Crystal  Case  Functional  Remark  Stiffness tensor element c44 [GPa]  Stiffness tensor element c55 [GPa]  Stiffness tensor element c66 [GPa]
polar orthorhombic (Pca21) ZrO2 with Sn on 6.25% of the cation sites and uncompensated vacancies on 1.56% of the O sites  stress-free, one quasi-random Zr30Sn2O63 cell, single domain, axis 1 the long one and 3 along the polarization as counted from fluorite  DFT-LDA  not checked against measurements  82  84  118
ferroelectric orthorhombic (Pca2_1) Hf₀.₅Zr₀.₅O₂ with 1.56% uncompensated oxygen vacancies (per O site)  zero stress, single Hf₁₆Zr₁₆O₆₃ SQS, single domain, axis 1 ∥ long axis, axis 3 ∥ P (fluorite reference)  r2SCAN meta-GGA  not checked against measurements  91  89  129
polar orthorhombic (Pca21) Hf₀.₅Zr₀.₅O₂ with Gd on 6.25% of the cation sites and compensating vacancies on 1.56% of the O sites  (001) thin film under +1% epitaxial strain, equal biaxial, one Hf₁₅Zr₁₅Gd₂O₆₃ SQS supercell, single-domain, Cartesian 1 along the longest lattice vector of the polar cell, 3 along +P with fluorite as the zero of polarization  r2SCAN meta-GGA  not checked against measurements  82  67  102
polar orthorhombic HfO₂ with Ti substituting for 18.8% of the cations  zero stress, single Hf₂₆Ti₆O₆₄ SQS, single domain, axis 1 ∥ long axis, axis 3 ∥ P (fluorite reference)  DFT-LDA  not checked against measurements  88  89  136
polar orthorhombic (Pca21) ZrO2 with Mo on 6.25% of the cation sites and compensating vacancies on 3.12% of the cation sites  stress-free, one quasi-random Zr29Mo2O64 cell, single domain, axis 1 the long one and 3 along the polarization as counted from fluorite  DFT (PBEsol)  not checked against measurements  72  72  107
polar orthorhombic (Pca21) ZrO₂ with Zn on 3.12% of the cation sites and Mo on 3.12% of the cation sites  zero stress, single Zr₃₀ZnMoO₆₄ SQS, single domain, axis 1 ∥ long axis, axis 3 ∥ P (fluorite reference)  DFT-LDA  not checked against measurements  81  87  114
polar orthorhombic (Pca21) HfO2 with Y on 12.5% of the cation sites and compensating vacancies on 3.12% of the O sites  stress-free, one quasi-random Hf28Y4O62 cell, single domain, axis 1 the long one and 3 along the polarization as counted from fluorite  r2SCAN meta-GGA  not checked against measurements  79  62  104
polar orthorhombic (Pca21) HfO₂ with Ca on 3.12% of the cation sites and compensating vacancies on 1.56% of the O sites  (111) thin film under 0% epitaxial strain, equal biaxial, one Hf₃₁CaO₆₃ SQS supercell, single-domain, Cartesian 1 along the longest lattice vector of the polar cell, 3 along +P with fluorite as the zero of polarization  DFT (PBEsol)  not checked against measurements  86  84  120
polar orthorhombic ZrO₂ with Ce substituting for 12.5% of the cations  (001) thin film under -2% epitaxial strain, equal biaxial, one Zr₂₈Ce₄O₆₄ SQS supercell, single-domain, Cartesian 1 along the longest lattice vector of the polar cell, 3 along +P with fluorite as the zero of polarization  r2SCAN meta-GGA  not checked against measurements  83  84  124
polar Pca2₁ phase of ZrO₂ with 6.25 cat.% La and F on 3.12% of anion sites  zero stress, single Zr₃₀La₂O₆₂F₂ SQS, single domain, axis 1 ∥ long axis, axis 3 ∥ P (fluorite reference)  DFT (PBEsol)  not checked against measurements  76  72  105
polar orthorhombic (Pca21) HfO2 with Al on 12.5% of the cation sites, Si on 6.25% of the cation sites and compensating vacancies on 3.12% of the O sites  stress-free, one quasi-random Hf26Al4Si2O62 cell, single domain, axis 1 the long one and 3 along the polarization as counted from fluorite  DFT (PBEsol)  not checked against measurements  66  46  82
polar orthorhombic (Pca21) HfO2 with Sc on 6.25% of the cation sites and compensating vacancies on 1.56% of the O sites  (001) film at +2% biaxial strain, one quasi-random Hf30Sc2O63 cell, single domain, axis 1 the long one and 3 along the polarization as counted from fluorite  DFT-LDA  not checked against measurements  86  80  113